A Mg atom occupying a Cu lattice site (Mg(Cu)) in Cu3POSe3 [Cm, monoclinic] (on the 4b lattice site at 0.17, 0.28, 0.59) was studied in HSE06, where its (−1/+1) charge transition level above the VBM equals 0.93 eV and its (−1/+1) charge transition level below the CBM equals 0.34 eV.
A missing C atom (v(C)) in Mg2B24C [P-4n2, tetragonal] was studied in r2SCAN with HSE06 band edges, where its (−3/−2) charge transition level above the VBM equals 2.73 eV and its (−3/−2) charge transition level below the CBM equals 0.67 eV.
Within HSE06, a missing N atom (v(N)) in α-NaFeO2-type SrHfN2 is found to have a (+2/+3) charge transition level above the VBM of 0.50 eV and a (+2/+3) charge transition level below the CBM of 0.69 eV.
Within HSE06, a missing Ga atom (v(Ga)) in CaGa2Se4 [I422, tetragonal] is found to have a (−2/−1) charge transition level above the VBM of 1.50 eV and a (−2/−1) charge transition level below the CBM of 1.12 eV.
Within r2SCAN with HSE06 band edges, a Nb atom occupying a Hf lattice site (Nb(Hf)) in ordered Hf0.75Ti0.25O2 [I-42m, tetragonal] (Wyck. 4d, x/a = 0, y/b = 0.5, z/c = 0.25) (remark: further charges may be stable) is found to have a (0/+1) charge transition level above the VBM of 4.07 eV, a donor ionization energy (0/+1) of 1.09 eV, an acceptor ionization energy (−1/0) of 4.48 eV and a (−1/0) charge transition level below the CBM of 0.68 eV.
Interstitial O in α-GeTe [R3m] was studied in HSE06 (remark: further charges may be stable), where its (−2/0) charge transition level above the VBM equals 0.10 eV and its (−2/0) charge transition level below the CBM equals 0.62 eV.
Mg on Cu's site in I-Cu2WS4 [I-42m] was studied in HSE06, where its acceptor ionization energy (−1/0) equals 2.17 eV and its (−1/0) charge transition level below the CBM equals 0.16 eV.
An As-on-In antisite defect (As(In)) in CuAu-I ordered In0.5Ga0.5As was studied in HSE06 (remark: further charges may be stable), where its (+1/+2) charge transition level above the VBM equals 0.38 eV, its (+1/+2) charge transition level below the CBM equals 0.33 eV, its (0/+1) charge transition level above the VBM equals 0.70 eV and its donor ionization energy (0/+1) equals 0.01 eV.
Within DD-RSH-CAM, interstitial O in Y2(CO3)3 [I213] is found to have a (−2/−1) charge transition level above the VBM of 6.38 eV and a (−2/−1) charge transition level below the CBM of 4.07 eV.
Within r²SCAN, the F-vacancy pair (F(O)–v(Al)) in rhombohedral perovskite LaAlO3 (remark: the host may rearrange around F_O–v_Al(+1); a level of F_O–v_Al may be missing) is found to have a (−2/+1) charge transition level above the VBM of 0.26 eV.
Within r2SCAN with HSE06 band edges, a Br atom occupying an O lattice site (Br(O)) in ZnInGaO4 [R3m, rhombohedral] (3a (0, 0, 0.36)) (remark: further charges may be stable) is found to have a (0/+1) charge transition level above the VBM of 2.98 eV and a donor ionization energy (0/+1) of 0.03 eV.
Within r2SCAN with HSE06 band edges, a Li atom occupying a Ca lattice site (Li(Ca)) in Ca2LaNbO6 [Pc, monoclinic] (2a (0.23, 0.25, 0.75)) is found to have a (+1/+2) charge transition level above the VBM of 0.92 eV and a (+1/+2) charge transition level below the CBM of 4.18 eV.
An interstitial Fe atom (Fe(i)) in ferroelectric orthorhombic HfO2 was studied in r2SCAN with HSE06 band edges (remark: further charges may be stable), where its (+3/+4) charge transition level above the VBM equals 1.05 eV.
Within r2SCAN with HSE06 band edges, a Bi-on-Ta antisite defect (Bi(Ta)) in BiTaO4 [Pnna, orthorhombic] (remark: further charges may be stable) is found to have a (0/+2) charge transition level above the VBM of 0.33 eV.
Hg vacancy in Hg2CdZnS4 [I-42m] was studied in r2SCAN with HSE06 band edges, where its (−2/0) charge transition level above the VBM equals 0.68 eV and its (−2/0) charge transition level below the CBM equals 0.68 eV.
Within r2SCAN with HSE06 band edges, a Gd atom occupying a Mg lattice site (Gd(Mg)) in MgSiAsP [Cc, monoclinic] (remark: 4f levels left out) is found to have a (0/+1) charge transition level above the VBM of 1.82 eV and a donor ionization energy (0/+1) of 0.04 eV.
A missing Nb atom (v(Nb)) in AgCu2NbSe4 [P-42m, tetragonal] was studied in HSE06, where its (0/+1) charge transition level above the VBM equals 0.35 eV, its donor ionization energy (0/+1) equals 1.67 eV, its (−2/−1) charge transition level above the VBM equals 1.50 eV and its (−2/−1) charge transition level below the CBM equals 0.52 eV.
Within DD-RSH-CAM, a N atom occupying a S lattice site (N(S)) in ordered CuInTe0.5S1.5 [C2, monoclinic] (on the 2b lattice site at 0, 0.2, 0.5) is found to have an acceptor ionization energy (−1/0) of 0.94 eV and a (−1/0) charge transition level below the CBM of 0.40 eV.
A missing O atom (v(O)) in Si2N2O glass (site average) was studied in r²SCAN (remark: the same calculation in HSE06 failed its lab check in oxides; a learned potential made the glass), where its (+1/+2) charge transition level above the VBM equals -0.04 eV and its (0/+2) charge transition level above the VBM equals 0.08 eV.
A Cu-on-Hg antisite defect (Cu(Hg)) in stannite-type Cu2HgGeS4 was studied in DD-RSH-CAM, where its acceptor ionization energy (−1/0) equals 0.82 eV and its (−1/0) charge transition level below the CBM equals 0.63 eV.
Ga vacancy in Ga4SnSb2Se [I-42m] was studied in HSE06, where its (−2/−1) charge transition level above the VBM equals 0.61 eV and its (−2/−1) charge transition level below the CBM equals 0.06 eV.
An interstitial H atom (H(i)) in RhF3 [R-3c, rhombohedral] was studied in HSE06, where its acceptor ionization energy (−1/0) equals 2.53 eV and its (−1/0) charge transition level below the CBM equals 0.62 eV.
Within r2SCAN with HSE06 band edges, a La atom occupying a Ba lattice site (La(Ba)) in hexagonal BaTiO3 [P63/mmc, hexagonal] (on the 2b lattice site at 0, 0, 0.25) (remark: further charges may be stable; The perfect crystal gains by a distortion that a defect or a carrier set off in another calculation, so it is probably unstable at 0 K, and these numbers are for the undistorted form) is found to have a (0/+1) charge transition level above the VBM of 3.31 eV.
N on F's site in Ba3NF3 [P21/m] (site 2e at 0.01 0.25 0.11) was studied in r2SCAN with HSE06 band edges (remark: further charges may be stable), where its (−2/−1) charge transition level above the VBM equals 0.89 eV.
A missing Zn atom (v(Zn)) in chalcopyrite ZnSnSb2 was studied in HSE06 (remark: further charges may be stable), where its (−2/0) charge transition level above the VBM equals 0.16 eV and its (−2/0) charge transition level below the CBM equals 0.42 eV.
A N atom occupying a Se lattice site (N(Se)) in CsSnSe3 [P-1, triclinic] (site multiplicity 2, Wyckoff letter i, coordinates 0.19, 0.62, 0.61) was studied in HSE06, where its acceptor ionization energy (−1/0) equals 1.61 eV and its (−1/0) charge transition level below the CBM equals 0.28 eV.
A missing Sb atom (v(Sb)) in BaCaMgSbP [Cmc21, orthorhombic] was studied in DD-RSH-CAM (remark: further charges may be stable), where its (+1/+2) charge transition level above the VBM equals 0.50 eV, its (+1/+2) charge transition level below the CBM equals 0.93 eV, its (0/+1) charge transition level above the VBM equals 1.40 eV and its donor ionization energy (0/+1) equals 0.02 eV.
Within DD-RSH-CAM, a native O interstitial (O(i)) in β-Y2Si2O7 is found to have a (0/+2) charge transition level above the VBM of 3.00 eV, a (0/+2) charge transition level below the CBM of 5.64 eV, a (−2/0) charge transition level above the VBM of 4.38 eV and a (−2/0) charge transition level below the CBM of 4.25 eV.
Within HSE06, Se on As's site in IrSbAs [P21/c] (remark: further charges may be stable) is found to have a (−1/+1) charge transition level above the VBM of 0.82 eV and a (−1/+1) charge transition level below the CBM of 0.46 eV.
A missing Pd atom (v(Pd)) in Nb2Pd3Se8 [Pbam, orthorhombic] (2a (0, 0, 0)) was studied in HSE06 (remark: further charges may be stable), where its (0/+2) charge transition level above the VBM equals 0.47 eV, its (0/+2) charge transition level below the CBM equals 0.54 eV, its acceptor ionization energy (−1/0) equals 0.70 eV and its (−1/0) charge transition level below the CBM equals 0.31 eV.
Within DD-RSH-CAM, a missing As atom (v(As)) in ordered GaSb0.75As0.25 [P-43m, cubic] is found to have a (−1/+1) charge transition level above the VBM of 0.20 eV and a (−1/+1) charge transition level below the CBM of 0.27 eV.
A Bi-on-Pd antisite defect (Bi(Pd)) in roterbärite (BiCuPdSe3) was studied in DD-RSH-CAM, where its (0/+1) charge transition level above the VBM equals 0.49 eV, its donor ionization energy (0/+1) equals 0.54 eV, its acceptor ionization energy (−1/0) equals 0.53 eV and its (−1/0) charge transition level below the CBM equals 0.51 eV.